Relaxed structures from a DFT study of Ru at the coincidence interface of Ir(111) with β-Si3N4(0001)

They can include metastable forms and reference structures, such as a clean host or a free molecule. Learned potentials proposed many of the starting structures, and made any amorphous part.

A periodic cell (Ir124N96RuSi72), relaxed in r2SCAN with the first 67 atoms held:
293
Lattice="13.5935 0 0 -6.7967 11.7723 0 -0.6622 -0.2067 22.9038" pbc="T T T"
Ir -0.175 1.789 1.442
Ir 5.171 1.795 1.435
Ir 10.735 1.868 1.389
Ir 0.954 4.197 1.37
Ir -2.969 6.338 1.383
Ir -3.002 11.196 1.44
Ir -0.253 11.193 1.434
Ir 9.219 4.051 1.47
Ir 7.773 6.46 1.53
Ir -0.32 6.565 1.455
Ir 2.485 6.605 1.521
Ir 5.256 11.116 1.526
Ir -1.621 4.132 1.635
Ir 3.691 4.161 1.587
Ir 6.486 4.155 1.584
Ir -4.312 8.729 1.578
Ir 1.13 8.877 1.57
Ir 3.842 8.855 1.643
Ir -5.702 11.151 1.582
Ir 2.544 11.29 1.57
Ir 2.469 1.737 1.694
Ir 7.839 1.787 1.68
Ir 5.148 6.513 1.658
Ir 6.515 8.815 1.656
Ir -1.596 8.893 1.679
Si 2.797 -0.15 20.997
N 4.523 0.003 20.964
N 11.264 1.145 21
N 2.027 1.412 20.97
N 6.979 1.462 20.963
Si 5.244 1.575 20.997
N 0.154 5.288 21.009
N 8.917 5.367 21.014
N -2.249 8.92 20.965
N 1.953 9.21 21.017
N 6.962 9.413 21.047
Si -1.275 10.36 20.984
Si -1.239 2.528 21.108
Si 9.57 3.732 21.108
N 4.636 4.958 21.062
Si -1.589 5.54 21.111
Si 5.614 6.447 21.135
Si 2.742 7.613 21.112
Si 5.185 9.518 21.121
N -2.284 3.933 21.216
N 4.514 7.858 21.194
N 8.872 -0.081 22.366
Si 10.645 0.282 22.378
Si 7.887 1.444 22.43
Si 1.595 2.211 22.436
N 4.719 2.359 22.413
N 2.426 3.825 22.381
Si 4.23 4.003 22.446
Si 1.222 5.179 22.379
Si 8.481 6.345 22.387
N 6.786 6.453 22.375
N 2.162 6.594 22.355
N -4.546 8.063 22.375
Si -2.733 8.147 22.429
Si -5.604 9.538 22.435
Si 1.342 10.043 22.408
N -0.333 10.408 22.403
N 4.593 10.528 22.363
N -4.419 10.777 22.409
N -0.151 2.511 22.5
N 9.013 2.805 22.5
N -2.12 6.487 22.5
Ir 11.98 1.027 3.638
Ir 1.072 5.694 3.634
Ir 9.274 5.687 3.649
Ir 3.862 0.971 3.741
Ir 6.495 0.972 3.744
Ir 5.145 3.345 3.748
Ir -4.333 10.394 3.744
Ir 1.105 10.446 3.738
Ir -1.626 10.467 3.74
Ir 1.07 0.991 3.8
Ir 9.277 1.035 3.809
Ir -0.262 3.345 3.79
Ir 2.427 3.343 3.831
Ir 7.902 3.369 3.789
Ir 10.62 3.365 3.812
Ir -1.616 5.697 3.787
Ir 3.774 5.712 3.784
Ir 6.527 5.687 3.79
Ir -2.971 8.033 3.809
Ir -0.251 8.048 3.773
Ir 7.905 8.03 3.771
Ir 2.437 8.076 3.772
Ir 5.168 8.063 3.829
Ir 6.55 10.421 3.806
Ir 3.84 10.454 3.766
Ir 7.903 0.227 5.94
Ir -0.281 0.205 6.017
Ir 2.435 0.212 5.976
Ir 5.164 0.218 5.992
Ir 10.63 0.205 5.986
Ir -1.627 2.547 5.978
Ir 1.079 2.557 6.009
Ir 3.809 2.558 5.981
Ir 6.543 2.566 5.973
Ir 9.261 2.589 6.008
Ir -2.994 4.937 5.986
Ir -0.247 4.918 5.972
Ir 2.45 4.932 5.971
Ir 5.151 4.902 5.971
Ir 7.882 4.939 5.991
Ir -4.365 7.267 5.956
Ir -1.611 7.26 5.958
Ir 1.123 7.277 5.977
Ir 3.798 7.282 6.016
Ir 6.524 7.267 6.021
Ir -5.696 9.628 5.978
Ir -2.993 9.625 5.957
Ir -0.266 9.633 5.952
Ir 2.452 9.641 5.964
Ir 5.179 9.631 6.03
Ir -0.251 6.492 8.142
Ir -1.631 8.824 8.123
Ir 1.092 8.843 8.141
Ir -2.987 11.18 8.133
Ir -0.193 11.252 8.144
Ir 2.469 1.754 8.233
Ir 5.187 1.787 8.178
Ir 7.911 1.796 8.187
Ir 10.645 1.796 8.223
Ir -1.609 4.15 8.16
Ir 1.092 4.148 8.2
Ir 3.796 4.139 8.182
Ir 6.536 4.135 8.185
Ir 9.26 4.162 8.227
Ir -3.051 6.536 8.199
Ir 5.147 6.473 8.206
Ir -4.356 8.828 8.232
Ir 3.795 8.831 8.218
Ir 6.507 8.84 8.246
Ir -5.717 11.215 8.224
Ir 2.475 11.202 8.15
Ir -0.275 1.758 8.257
Ir 2.417 6.488 8.344
Ir 7.9 6.521 8.263
Ir 5.168 11.169 8.327
Ir -1.494 10.416 10.172
Ir 9.288 1.002 10.328
Ir 2.448 3.336 10.337
Ir -1.674 5.832 10.251
Ir -0.292 8.035 10.293
Ru 5.078 7.988 10.323
Ir -4.343 10.451 10.35
Ir 3.92 0.913 10.397
Ir 6.711 0.979 10.441
Ir -0.236 3.266 10.418
Ir 5.211 3.287 10.409
Ir 7.944 3.357 10.421
Ir 10.68 3.424 10.42
Ir 6.524 5.689 10.383
Ir 1.157 10.387 10.357
Ir 11.896 0.937 10.484
Ir 1.168 1.054 10.501
Ir 3.819 5.558 10.475
Ir 9.21 5.807 10.505
Ir 7.829 8.107 10.5
Ir 6.569 10.41 10.501
Ir 0.966 5.627 10.566
Ir -2.931 8.206 10.582
Ir 2.319 8.005 10.657
Ir 3.785 10.34 10.662
N 2.166 9.658 11.967
Si 5.175 1.832 12.413
N 7.013 9.3 12.359
Si 5.245 9.515 12.441
Si -1.432 10.386 12.439
N 4.326 0.198 12.491
N 11.578 1.09 12.508
N 1.699 1.238 12.5
N 6.811 1.34 12.504
Si -1.174 2.576 12.498
Si 9.379 3.759 12.455
N -2.395 3.867 12.507
N 0.154 5.421 12.518
N 8.988 5.414 12.525
Si -1.569 5.521 12.499
Si 5.788 6.322 12.468
Si 3.238 6.907 12.503
N 4.783 7.823 12.467
N -2.333 8.9 12.489
Si -4.203 11.55 12.454
N 4.261 5.405 12.643
Si 1.548 10.22 13.643
N 9.075 0.048 13.683
N -0.243 10.328 13.746
Si 10.861 0.212 13.782
Si 7.956 1.419 13.776
Si 1.467 2.3 13.82
N 2.207 3.914 13.765
N -4.567 7.863 13.832
Si -2.818 8.015 13.85
Si -5.583 9.285 13.814
N 4.713 2.637 13.878
N 8.95 2.872 13.878
Si 3.917 4.19 13.883
Si 1.162 5.341 13.868
Si 8.388 6.248 13.877
N 6.637 6.325 13.95
N -2.093 6.41 13.905
N 2.244 6.749 13.903
N 4.759 10.357 13.878
N -4.571 10.687 13.909
N -0.235 2.617 13.951
N 2.007 9.316 15.14
N 4.521 0.017 15.21
Si -1.228 10.332 15.236
N 11.323 1.05 15.274
N 2.006 1.447 15.275
N 6.994 1.446 15.264
Si 5.234 1.661 15.262
Si -1.26 2.508 15.331
Si 9.521 3.74 15.304
N -2.31 3.928 15.298
N 4.49 5.003 15.332
N 0.186 5.392 15.323
N 8.835 5.364 15.327
Si -1.582 5.549 15.329
Si 5.561 6.412 15.331
Si 2.736 7.692 15.265
N 4.512 7.853 15.255
N -2.264 8.889 15.282
N 7 9.286 15.271
Si 5.244 9.473 15.299
Si -4.054 11.601 15.287
Si 1.534 10.16 16.637
N 9.046 0.007 16.668
Si 10.811 0.191 16.702
Si 7.996 1.44 16.693
Si 1.52 2.32 16.713
N 4.751 2.512 16.716
N 9.027 2.885 16.746
N 2.241 3.947 16.725
Si 1.2 5.391 16.733
Si 8.324 6.234 16.743
N 2.219 6.852 16.721
N -4.55 7.857 16.731
Si -2.784 8.044 16.719
Si -5.597 9.29 16.715
N -0.233 10.319 16.67
N 4.747 10.342 16.733
N -4.566 10.741 16.72
N -0.251 2.485 16.76
Si 4.007 4.128 16.751
N -2.058 6.422 16.763
N 6.552 6.407 16.766
N 4.517 0.007 18.114
N 11.321 1.044 18.149
N 2.008 1.448 18.147
N 7.01 1.457 18.137
Si 5.237 1.631 18.142
N -2.264 8.894 18.147
N 2.014 9.296 18.108
Si -1.231 10.344 18.119
Si -4.049 11.596 18.147
Si -1.244 2.493 18.197
Si 9.542 3.745 18.189
N -2.285 3.93 18.217
N 4.528 4.98 18.19
N 0.206 5.397 18.171
N 8.802 5.359 18.177
Si -1.563 5.553 18.2
Si 5.559 6.43 18.207
Si 2.747 7.677 18.17
N 4.512 7.86 18.197
N 6.998 9.316 18.163
Si 5.227 9.482 18.185
N 9.051 0.001 19.613
Si 10.815 0.195 19.585
Si 8.012 1.447 19.57
Si 1.52 2.32 19.582
N -0.252 2.482 19.639
N 4.747 2.497 19.581
N 9.04 2.897 19.635
N 2.254 3.944 19.644
Si 4.036 4.119 19.624
Si 1.202 5.38 19.598
Si 8.32 6.231 19.605
N -2.048 6.416 19.641
N 6.561 6.431 19.635
N 2.249 6.809 19.607
N -4.559 7.86 19.637
Si -2.785 8.034 19.579
Si -5.606 9.313 19.606
Si 1.523 10.143 19.565
N -0.236 10.332 19.555
N 4.728 10.346 19.616
N -4.554 10.738 19.58

A periodic cell (Ir124N96RuSi72), relaxed in r2SCAN with the first 67 atoms held:
293
Lattice="13.5935 0 0 -6.7967 11.7723 0 -0.6622 -0.2067 22.9038" pbc="T T T"
Ir -0.175 1.789 1.442
Ir 5.171 1.795 1.435
Ir 10.735 1.868 1.389
Ir 0.954 4.197 1.37
Ir -2.969 6.338 1.383
Ir -3.002 11.196 1.44
Ir -0.253 11.193 1.434
Ir 9.219 4.051 1.47
Ir 7.773 6.46 1.53
Ir -0.32 6.565 1.455
Ir 2.485 6.605 1.521
Ir 5.256 11.116 1.526
Ir -1.621 4.132 1.635
Ir 3.691 4.161 1.587
Ir 6.486 4.155 1.584
Ir -4.312 8.729 1.578
Ir 1.13 8.877 1.57
Ir 3.842 8.855 1.643
Ir -5.702 11.151 1.582
Ir 2.544 11.29 1.57
Ir 2.469 1.737 1.694
Ir 7.839 1.787 1.68
Ir 5.148 6.513 1.658
Ir 6.515 8.815 1.656
Ir -1.596 8.893 1.679
Si 2.797 -0.15 20.997
N 4.523 0.003 20.964
N 11.264 1.145 21
N 2.027 1.412 20.97
N 6.979 1.462 20.963
Si 5.244 1.575 20.997
N 0.154 5.288 21.009
N 8.917 5.367 21.014
N -2.249 8.92 20.965
N 1.953 9.21 21.017
N 6.962 9.413 21.047
Si -1.275 10.36 20.984
Si -1.239 2.528 21.108
Si 9.57 3.732 21.108
N 4.636 4.958 21.062
Si -1.589 5.54 21.111
Si 5.614 6.447 21.135
Si 2.742 7.613 21.112
Si 5.185 9.518 21.121
N -2.284 3.933 21.216
N 4.514 7.858 21.194
N 8.872 -0.081 22.366
Si 10.645 0.282 22.378
Si 7.887 1.444 22.43
Si 1.595 2.211 22.436
N 4.719 2.359 22.413
N 2.426 3.825 22.381
Si 4.23 4.003 22.446
Si 1.222 5.179 22.379
Si 8.481 6.345 22.387
N 6.786 6.453 22.375
N 2.162 6.594 22.355
N -4.546 8.063 22.375
Si -2.733 8.147 22.429
Si -5.604 9.538 22.435
Si 1.342 10.043 22.408
N -0.333 10.408 22.403
N 4.593 10.528 22.363
N -4.419 10.777 22.409
N -0.151 2.511 22.5
N 9.013 2.805 22.5
N -2.12 6.487 22.5
Ir 11.979 1.028 3.638
Ir 1.071 5.694 3.635
Ir 9.273 5.686 3.648
Ir 3.864 0.973 3.742
Ir 6.498 0.974 3.747
Ir 5.143 3.347 3.745
Ir -4.333 10.394 3.744
Ir 1.106 10.444 3.736
Ir -1.624 10.468 3.741
Ir 1.07 0.992 3.8
Ir 9.275 1.036 3.812
Ir -0.262 3.345 3.79
Ir 2.426 3.343 3.831
Ir 7.902 3.367 3.791
Ir 10.619 3.365 3.808
Ir -1.617 5.698 3.786
Ir 3.772 5.712 3.784
Ir 6.527 5.686 3.79
Ir -2.971 8.034 3.809
Ir -0.25 8.048 3.773
Ir 7.905 8.03 3.769
Ir 2.435 8.078 3.772
Ir 5.168 8.064 3.826
Ir 6.55 10.422 3.804
Ir 3.838 10.456 3.766
Ir -0.281 0.207 6.015
Ir 2.437 0.214 5.975
Ir 5.168 0.22 5.994
Ir 7.906 0.237 5.953
Ir 10.629 0.207 5.988
Ir -1.629 2.548 5.979
Ir 1.078 2.558 6.008
Ir 3.811 2.558 5.982
Ir 6.548 2.565 5.98
Ir 9.254 2.586 6.019
Ir -2.994 4.935 5.986
Ir -0.248 4.918 5.972
Ir 2.449 4.931 5.97
Ir 5.151 4.903 5.974
Ir 7.883 4.938 5.992
Ir -4.364 7.267 5.955
Ir -1.611 7.261 5.958
Ir 1.121 7.279 5.977
Ir 3.796 7.282 6.009
Ir 6.525 7.267 6.017
Ir -5.697 9.628 5.981
Ir -2.992 9.627 5.956
Ir -0.266 9.637 5.954
Ir 2.453 9.642 5.97
Ir 5.179 9.633 6.024
Ir -0.253 6.493 8.14
Ir -1.632 8.821 8.123
Ir 1.089 8.845 8.143
Ir -2.985 11.182 8.131
Ir 2.47 11.214 8.148
Ir -0.188 11.268 8.148
Ir 2.466 1.755 8.233
Ir 5.199 1.785 8.179
Ru 7.914 1.8 8.213
Ir 10.633 1.798 8.222
Ir -1.612 4.149 8.16
Ir 1.091 4.148 8.199
Ir 3.796 4.137 8.18
Ir 6.542 4.126 8.181
Ir 9.258 4.157 8.224
Ir -3.049 6.54 8.2
Ir 5.146 6.469 8.184
Ir -4.353 8.83 8.23
Ir 3.79 8.834 8.193
Ir 6.513 8.845 8.229
Ir -5.716 11.218 8.223
Ir -0.273 1.759 8.256
Ir 2.416 6.488 8.343
Ir 7.901 6.521 8.259
Ir 5.168 11.171 8.325
Ir -1.494 10.415 10.17
Ir 9.286 1 10.328
Ir 2.449 3.338 10.334
Ir -1.675 5.83 10.25
Ir -0.29 8.035 10.293
Ir 5.072 7.991 10.334
Ir -4.338 10.455 10.347
Ir 3.921 0.913 10.396
Ir 6.706 0.975 10.429
Ir -0.239 3.266 10.414
Ir 5.211 3.288 10.407
Ir 7.933 3.357 10.404
Ir 10.674 3.424 10.424
Ir 6.525 5.689 10.384
Ir 1.158 10.389 10.357
Ir 11.895 0.939 10.482
Ir 1.166 1.052 10.502
Ir 3.808 5.553 10.478
Ir 9.208 5.802 10.5
Ir 7.84 8.109 10.492
Ir 6.576 10.421 10.501
Ir 0.965 5.626 10.566
Ir -2.937 8.205 10.581
Ir 2.308 7.999 10.663
Ir 3.788 10.352 10.663
N 2.166 9.658 11.966
Si 5.177 1.833 12.41
N 7.013 9.307 12.362
Si 5.248 9.521 12.442
Si -1.432 10.383 12.437
N 4.33 0.198 12.491
N 11.576 1.093 12.509
N 1.7 1.235 12.501
N 6.817 1.35 12.496
Si -1.17 2.574 12.498
Si 9.396 3.754 12.46
N -2.387 3.869 12.51
N 0.157 5.421 12.519
N 8.98 5.402 12.521
Si -1.565 5.523 12.498
Si 5.789 6.307 12.471
Si 3.228 6.899 12.507
N 4.781 7.82 12.47
N -2.334 8.898 12.488
Si -4.2 11.549 12.454
N 4.259 5.402 12.647
Si 1.548 10.22 13.642
N 9.075 0.047 13.681
N -0.244 10.328 13.744
Si 10.861 0.213 13.782
Si 7.956 1.419 13.774
Si 1.468 2.296 13.821
N 2.206 3.91 13.768
N -4.569 7.859 13.829
Si -2.819 8.014 13.849
Si -5.583 9.284 13.813
N 4.714 2.635 13.878
N 8.956 2.868 13.878
Si 3.916 4.186 13.886
Si 1.16 5.336 13.872
Si 8.387 6.243 13.875
N -2.094 6.408 13.905
N 2.241 6.744 13.909
N 4.758 10.357 13.88
N -4.567 10.684 13.909
N -0.233 2.615 13.952
N 6.636 6.32 13.952
N 2.007 9.315 15.14
N 4.521 0.016 15.21
Si -1.228 10.331 15.235
N 11.323 1.049 15.274
N 2.006 1.445 15.276
N 6.994 1.446 15.262
Si 5.234 1.66 15.262
Si -1.259 2.506 15.332
Si 9.522 3.738 15.306
N -2.31 3.926 15.299
N 4.49 5.001 15.334
N 0.185 5.389 15.325
N 8.835 5.362 15.327
Si -1.583 5.548 15.33
Si 5.56 6.409 15.332
Si 2.735 7.691 15.267
N 4.512 7.851 15.251
N -2.265 8.887 15.281
N 7 9.285 15.272
Si 5.244 9.472 15.299
Si -4.052 11.598 15.287
Si 1.534 10.159 16.637
N 9.046 0.006 16.668
Si 10.811 0.19 16.702
Si 7.996 1.439 16.692
Si 1.52 2.319 16.713
N 4.751 2.51 16.716
N 9.027 2.884 16.747
N 2.241 3.946 16.726
Si 1.199 5.39 16.734
Si 8.325 6.232 16.742
N 2.219 6.851 16.723
N -4.55 7.856 16.73
Si -2.784 8.043 16.719
Si -5.597 9.288 16.715
N -0.233 10.318 16.669
N 4.746 10.341 16.733
N -4.566 10.74 16.721
N -0.251 2.484 16.761
Si 4.007 4.126 16.752
N -2.058 6.421 16.763
N 6.552 6.405 16.766
N 4.517 0.006 18.114
N 11.321 1.044 18.149
N 2.008 1.447 18.148
N 7.01 1.456 18.137
Si 5.237 1.63 18.142
N -2.264 8.893 18.146
N 2.014 9.295 18.108
Si -1.231 10.343 18.119
Si -4.049 11.595 18.147
Si -1.244 2.492 18.197
Si 9.542 3.744 18.19
N -2.286 3.929 18.217
N 4.528 4.979 18.191
N 0.206 5.396 18.172
N 8.802 5.358 18.176
Si -1.564 5.552 18.2
Si 5.559 6.429 18.208
Si 2.747 7.676 18.171
N 4.512 7.859 18.196
N 6.998 9.315 18.163
Si 5.228 9.481 18.185
N 9.051 0 19.612
Si 10.815 0.195 19.585
Si 8.011 1.447 19.57
Si 1.52 2.319 19.583
N -0.252 2.482 19.639
N 4.747 2.496 19.581
N 9.04 2.896 19.635
N 2.254 3.944 19.645
Si 4.036 4.119 19.625
Si 1.202 5.379 19.599
Si 8.32 6.23 19.605
N -2.048 6.415 19.641
N 6.561 6.431 19.635
N 2.249 6.809 19.607
N -4.559 7.859 19.637
Si -2.785 8.034 19.579
Si -5.606 9.312 19.606
Si 1.523 10.143 19.565
N -0.236 10.332 19.555
N 4.727 10.345 19.616
N -4.554 10.737 19.58

A periodic cell (Ir124N96RuSi72), relaxed in r2SCAN with the first 67 atoms held:
293
Lattice="13.5935 0 0 -6.7967 11.7723 0 -0.6622 -0.2067 22.9038" pbc="T T T"
Ir -0.175 1.789 1.442
Ir 5.171 1.795 1.435
Ir 10.735 1.868 1.389
Ir 0.954 4.197 1.37
Ir -2.969 6.338 1.383
Ir -3.002 11.196 1.44
Ir -0.253 11.193 1.434
Ir 9.219 4.051 1.47
Ir 7.773 6.46 1.53
Ir -0.32 6.565 1.455
Ir 2.485 6.605 1.521
Ir 5.256 11.116 1.526
Ir -1.621 4.132 1.635
Ir 3.691 4.161 1.587
Ir 6.486 4.155 1.584
Ir -4.312 8.729 1.578
Ir 1.13 8.877 1.57
Ir 3.842 8.855 1.643
Ir -5.702 11.151 1.582
Ir 2.544 11.29 1.57
Ir 2.469 1.737 1.694
Ir 7.839 1.787 1.68
Ir 5.148 6.513 1.658
Ir 6.515 8.815 1.656
Ir -1.596 8.893 1.679
Si 2.797 -0.15 20.997
N 4.523 0.003 20.964
N 11.264 1.145 21
N 2.027 1.412 20.97
N 6.979 1.462 20.963
Si 5.244 1.575 20.997
N 0.154 5.288 21.009
N 8.917 5.367 21.014
N -2.249 8.92 20.965
N 1.953 9.21 21.017
N 6.962 9.413 21.047
Si -1.275 10.36 20.984
Si -1.239 2.528 21.108
Si 9.57 3.732 21.108
N 4.636 4.958 21.062
Si -1.589 5.54 21.111
Si 5.614 6.447 21.135
Si 2.742 7.613 21.112
Si 5.185 9.518 21.121
N -2.284 3.933 21.216
N 4.514 7.858 21.194
N 8.872 -0.081 22.366
Si 10.645 0.282 22.378
Si 7.887 1.444 22.43
Si 1.595 2.211 22.436
N 4.719 2.359 22.413
N 2.426 3.825 22.381
Si 4.23 4.003 22.446
Si 1.222 5.179 22.379
Si 8.481 6.345 22.387
N 6.786 6.453 22.375
N 2.162 6.594 22.355
N -4.546 8.063 22.375
Si -2.733 8.147 22.429
Si -5.604 9.538 22.435
Si 1.342 10.043 22.408
N -0.333 10.408 22.403
N 4.593 10.528 22.363
N -4.419 10.777 22.409
N -0.151 2.511 22.5
N 9.013 2.805 22.5
N -2.12 6.487 22.5
Ir 11.98 1.027 3.638
Ir 1.072 5.693 3.635
Ir 9.274 5.686 3.647
Ir 3.862 0.972 3.743
Ir 6.496 0.972 3.745
Ir 5.145 3.345 3.75
Ir -4.333 10.393 3.744
Ir 1.107 10.445 3.74
Ir -1.625 10.466 3.742
Ir 1.071 0.99 3.801
Ir 9.277 1.035 3.809
Ir -0.262 3.345 3.788
Ir 2.427 3.342 3.831
Ir 7.904 3.369 3.787
Ir 10.62 3.364 3.812
Ir -1.615 5.697 3.787
Ir 3.773 5.711 3.783
Ir 6.527 5.686 3.79
Ir -2.971 8.03 3.807
Ir -0.252 8.047 3.774
Ir 7.906 8.029 3.77
Ir 2.436 8.076 3.772
Ir 5.168 8.063 3.827
Ir 6.551 10.421 3.805
Ir 3.839 10.455 3.765
Ir 7.902 0.227 5.94
Ir -0.28 0.206 6.015
Ir 2.437 0.212 5.977
Ir 5.164 0.219 5.994
Ir 10.63 0.205 5.986
Ir -1.627 2.547 5.979
Ir 1.075 2.559 6.004
Ir 3.81 2.556 5.982
Ir 6.544 2.567 5.968
Ir 9.26 2.589 6.009
Ir -2.994 4.936 5.987
Ir -0.247 4.917 5.972
Ir 2.449 4.931 5.971
Ir 5.151 4.902 5.974
Ir 7.883 4.938 5.99
Ir -4.364 7.267 5.955
Ir -1.612 7.261 5.959
Ir 1.121 7.277 5.977
Ir 3.797 7.28 6.011
Ir 6.526 7.266 6.018
Ir -5.696 9.626 5.982
Ir -2.992 9.623 5.953
Ir -0.267 9.633 5.953
Ir 2.454 9.639 5.969
Ir 5.18 9.632 6.025
Ir -0.252 6.491 8.141
Ir -1.63 8.826 8.125
Ir 1.09 8.84 8.145
Ir -2.986 11.191 8.147
Ir -0.193 11.249 8.144
Ir 2.472 1.751 8.241
Ir 5.182 1.778 8.196
Ir 7.91 1.797 8.189
Ir 10.644 1.795 8.222
Ir -1.608 4.148 8.161
Ir 1.093 4.145 8.2
Ir 3.795 4.136 8.182
Ir 6.533 4.13 8.187
Ir 9.26 4.161 8.227
Ir -3.05 6.537 8.199
Ir 5.15 6.463 8.187
Ir -4.352 8.829 8.231
Ir 3.788 8.836 8.194
Ir 6.514 8.843 8.23
Ir -5.717 11.216 8.222
Ir 2.474 11.204 8.153
Ir -0.273 1.757 8.256
Ir 2.417 6.486 8.345
Ir 7.901 6.52 8.261
Ir 5.17 11.169 8.326
Ir -1.498 10.422 10.17
Ir 9.29 0.996 10.33
Ir 2.453 3.333 10.333
Ir -1.675 5.83 10.251
Ir -0.288 8.029 10.296
Ir 5.072 7.99 10.335
Ir -4.336 10.455 10.343
Ru 3.914 0.906 10.366
Ir 6.7 0.98 10.439
Ir -0.235 3.263 10.415
Ir 5.202 3.272 10.41
Ir 7.94 3.359 10.42
Ir 10.678 3.421 10.421
Ir 6.529 5.687 10.388
Ir 1.153 10.386 10.36
Ir 11.891 0.938 10.486
Ir 1.178 1.051 10.498
Ir 3.809 5.551 10.48
Ir 9.21 5.804 10.504
Ir 7.836 8.104 10.497
Ir 6.577 10.42 10.502
Ir 0.964 5.628 10.569
Ir -2.935 8.208 10.585
Ir 2.308 7.998 10.666
Ir 3.786 10.353 10.667
N 2.166 9.658 11.968
Si 5.175 1.821 12.415
N 7.014 9.307 12.36
Si 5.248 9.521 12.443
Si -1.432 10.398 12.439
Si -4.188 11.554 12.449
N 4.334 0.199 12.482
N 11.58 1.091 12.51
N 1.726 1.251 12.49
N 6.816 1.34 12.503
Si -1.171 2.576 12.497
Si 9.382 3.76 12.456
N -2.393 3.867 12.508
N 0.155 5.42 12.521
N 8.991 5.414 12.526
Si -1.569 5.522 12.499
Si 5.792 6.309 12.474
Si 3.231 6.897 12.508
N 4.783 7.82 12.47
N -2.332 8.907 12.488
N 4.263 5.401 12.648
Si 1.548 10.221 13.644
N 9.077 0.048 13.684
N -0.243 10.332 13.746
Si 10.862 0.213 13.783
Si 7.958 1.419 13.777
Si 1.474 2.301 13.819
N 2.209 3.914 13.769
N -4.565 7.866 13.831
Si -2.815 8.019 13.848
Si -5.58 9.29 13.812
N -0.23 2.612 13.949
N 4.717 2.634 13.88
N 8.952 2.872 13.878
Si 3.92 4.186 13.886
Si 1.161 5.338 13.872
Si 8.392 6.25 13.878
N -2.091 6.412 13.905
N 2.243 6.745 13.909
N 4.76 10.358 13.88
N -4.567 10.692 13.904
N 6.64 6.324 13.954
N 2.008 9.316 15.141
N 4.523 0.018 15.216
Si -1.227 10.334 15.236
N 11.325 1.05 15.274
N 2.009 1.448 15.274
N 6.996 1.446 15.264
Si 5.236 1.66 15.264
Si -1.256 2.507 15.33
Si 9.523 3.74 15.305
N -2.307 3.928 15.296
N 4.493 5.002 15.334
N 0.186 5.391 15.325
N 8.838 5.365 15.328
Si -1.581 5.55 15.329
Si 5.562 6.41 15.334
Si 2.736 7.692 15.267
N 4.514 7.852 15.251
N -2.263 8.89 15.282
N 7.002 9.288 15.271
Si 5.247 9.473 15.299
Si -4.05 11.602 15.286
Si 1.535 10.16 16.638
N 9.048 0.007 16.669
Si 10.813 0.191 16.702
Si 7.998 1.44 16.693
Si 1.521 2.32 16.712
N 4.753 2.512 16.718
N 9.028 2.886 16.746
N 2.243 3.947 16.726
Si 1.201 5.391 16.734
Si 8.326 6.234 16.744
N 2.22 6.852 16.723
N -4.548 7.858 16.731
Si -2.782 8.044 16.718
Si -5.595 9.29 16.715
N -0.232 10.319 16.671
N 4.748 10.342 16.733
N -4.565 10.742 16.719
N -0.249 2.485 16.76
Si 4.009 4.127 16.753
N -2.057 6.423 16.763
N 6.554 6.407 16.767
N 4.518 0.007 18.116
N 11.322 1.044 18.149
N 2.009 1.448 18.147
N 7.011 1.457 18.138
Si 5.238 1.63 18.143
N -2.263 8.894 18.147
N 2.015 9.296 18.108
Si -1.23 10.344 18.12
Si -4.048 11.596 18.147
Si -1.243 2.493 18.196
Si 9.543 3.745 18.19
N -2.284 3.93 18.217
N 4.529 4.98 18.191
N 0.206 5.397 18.172
N 8.803 5.359 18.177
Si -1.563 5.553 18.2
Si 5.56 6.43 18.208
Si 2.748 7.677 18.171
N 4.513 7.859 18.197
N 6.999 9.316 18.162
Si 5.229 9.481 18.185
N 9.051 0.001 19.613
Si 10.816 0.195 19.585
Si 8.012 1.447 19.571
Si 1.52 2.319 19.582
N -0.252 2.482 19.639
N 4.748 2.497 19.581
N 9.04 2.897 19.635
N 2.254 3.944 19.645
Si 4.036 4.119 19.625
Si 1.202 5.38 19.599
Si 8.321 6.231 19.605
N -2.047 6.416 19.641
N 6.561 6.432 19.636
N 2.249 6.809 19.607
N -4.559 7.86 19.637
Si -2.784 8.034 19.578
Si -5.605 9.313 19.606
Si 1.523 10.143 19.566
N -0.236 10.332 19.556
N 4.728 10.346 19.616
N -4.554 10.738 19.58
